In2O3:S (Ia-3, [S] = 4.8×10²⁰ cm⁻³, 1.04% of O sites) (regularly spaced neutral dopants, constrained to the pristine r2SCAN cell, no SO coupling) was studied in TASK on r²SCAN geometries (remark: not checked against measurements), where its calculated mean energy of the S p level in the gap above the valence band edge equals 0.43 eV, its calculated sulfur p gap-level bottom, from the VBM equals 0.42 eV, its calculated S p gap-level top, E − E_V equals 0.44 eV, its electron occupancy of the S p-derived defect level in the gap equals 100 % and its S-atom weight of the S p gap level equals 25 %.